Formula; Space group; System; Method; Remark; Isotropic component of the ¹⁷⁷Hf hyperfine tensor [MHz]; ¹⁷⁷Hf anisotropic hyperfine parameter b (A∥ = a + 2b) [MHz]
monoclinic HfO2; P21/c; Y substitutional on Hf, charge 0, spin 1/2, about C1 symmetry, nucleus: Hf with 7 O at 2.04 to 2.22 Å, 2.14 Å from the atom with the most spin, mean of 2 alike; DD-PBE0 on HSE06 geometries; "a lower, rearranged state exists; the isotropic part lacks core polarization"; -17.2; -0.69